Calculated properties

Zr4Al3 (space group P6/mmm), vacancy on the Al sublattice complexed with the O interstitial (V_Al–O_i)
functional: r2SCAN + defect scattering theory
remark: not checked against measurements
Δρ_0,avg/c in the dilute limit: 34.5 μΩ cm per at.%
Δρ_0,a/c in the dilute limit: 47.6 μΩ cm per at.%
dilute-limit defect resistivity per at.% for current along c: 8.22 μΩ cm per at.%

PtSi (space group Pnma), O interstitial (O_i)
functional: PBEsol + defect scattering theory
remark: not checked against measurements; the crystal distorts easily, so it may depend on the cell; may depend on the cell's size; another form has nearly the same energy
Δρ_0,avg/c in the dilute limit: 40.2 μΩ cm per at.%
Δρ_0,a/c in the dilute limit: 30.2 μΩ cm per at.%
dρ_0,b/dc (c → 0): 37.6 μΩ cm per at.%
dilute-limit defect resistivity per at.% for current along c: 52.9 μΩ cm per at.%